DFT results

| formula | case | functional | remark | harmonic wavenumber (intensity-weighted mean) [cm-1] | anharmonic wavenumber (Morse estimate) [cm-1] | harmonic wavenumber with D in place of H [cm-1] |
|---|---|---|---|---|---|---|
| alpha-cristobalite SiO2 (101) surface carrying 4.9 × 10¹⁴ single silanols/cm² | band of the symmetric C-H stretch of CH2 bonded to C and N (mixed with the symmetric C-H stretch of CH3 bonded to C; 2 modes per cell) at the reacting site after the step O-SiMe3* + SiH2(NEt2)2 → O-SiH2(NEt2)* + SiMe3(NEt2) (earlier: SiMe3(NMe2) binds at O-H and loses NMe2 as HNMe2), computational cell 1.6 nm² in area | r²SCAN+rVV10 | such values missed their lab check in r2SCAN+rVV10; the product may have lower forms | 3021 | 2885 | 2198 |